In3La3S4Se2 (P1, no. 1) was studied in GGA-PBEsol, where its transverse speed of sound in a polycrystal equals 1.588 km/s and its elastic Debye temperature equals 172.5 K.
Mn3Pt12Cu (P4/mmm) was studied in r²SCAN, where its transverse speed of sound in a polycrystal equals 2.224 km/s and its elastic Debye temperature equals 302.4 K.
CaCoGe (Pnma) (at 6 GPa) was studied in GGA-PBEsol, where its transverse speed of sound in a polycrystal equals 3.061 km/s and its elastic Debye temperature equals 404.2 K.
GaInLiNaS4 (P1, no. 1) was studied in MACE-MPA-0 (machine-learned potential), where its transverse speed of sound in a polycrystal equals 2.014 km/s and its elastic Debye temperature equals 230.9 K.
hcp yttrium (P63/mmc, no. 194) was studied in BEEF-vdW, where its transverse speed of sound in a polycrystal equals 2.421 km/s and its elastic Debye temperature equals 250.3 K. As measured, Y (P63/mmc) has a transverse speed of sound of 2420 m/s (α) and a Debye temperature of 256 K (hexagonal, low-temperature value).
Within EAM (force field), AlMgZr6 (Amm2, no. 38) is found to have a transverse speed of sound in a polycrystal of 2.209 km/s and an elastic Debye temperature of 262.8 K.
Pb2S3Se (Cmmm, no. 65) was studied in PET-MAD-S 1.6 (machine-learned potential), where its transverse speed of sound in a polycrystal equals 1.874 km/s and its elastic Debye temperature equals 213.6 K.
Within GGA-PBEsol, Co2HfIn2Ir2Zr (P-4m2, no. 115) is found to have a transverse speed of sound in a polycrystal of 2.343 km/s and an elastic Debye temperature of 310.8 K.
Al5CoCu3Ni (P4mm, no. 99) was studied in r²SCAN, where its transverse speed of sound in a polycrystal equals 3.589 km/s and its elastic Debye temperature equals 515.4 K.
Co8MoV (P4/m, no. 83) was studied in r²SCAN (remark: doubtful), where its transverse speed of sound in a polycrystal equals 3.403 km/s and its elastic Debye temperature equals 500.3 K.
Within SevenNet-0 (machine-learned potential), As4MgSn2Zn (Aem2, no. 39) is found to have a transverse speed of sound in a polycrystal of 1.816 km/s and an elastic Debye temperature of 201.0 K.
AsAuCs5P (R-3m, no. 166) (R-3m chemical order, 100% hetero-pairs) was studied in SevenNet-0 (machine-learned potential), where its transverse speed of sound in a polycrystal equals 0.945 km/s and its elastic Debye temperature equals 91.59 K.